- diamond cubic Si, In_Si–Cr_i pair, charge 0, spin 5/2, about C3v symmetry, nucleus: Si with 4 Si at 2.32 to 2.36 Å, 4.82 Å from the atom with the most spin, mean of 3 alike: DD-PBE0 on HSE06 geometries (remark: the isotropic part lacks core polarization) ²⁹Si a_iso -6.47 MHz, axial component b of the ²⁹Si hyperfine tensor (A∥ = a + 2b) -0.45 MHz